First-principles data

InGaZnO4 in a low-density amorphous state at 5.24 g/cm³, In atom (bonded to 5 O at 2.08 to 2.30 Å), defect-free, quenched sample 5
functional: r2SCAN with semicore states
remark: such values missed their lab check, which had only other elements; a learned potential made the glass
quadrupole coupling C_Q of ¹¹⁵In: -200 MHz